Within PET-OMat-S (machine-learned potential), Ga3Al2P4Sb (No. 8) is found to have an elastic Debye temperature of 387.6 K.

the Mo-Ir-Au compound MoIrAu (No. 11) was studied in hybrid DFT (HSE06), where its elastic Debye temperature equals 282.9 K.

Sc3Te2Se2 (No. 12) was studied in DFT (r2SCAN), where its elastic Debye temperature equals 297.3 K.

ScInAl2N4 (scandium indium aluminum nitride) (No. 12) was studied in DFT (r2SCAN), where its elastic Debye temperature equals 796.7 K.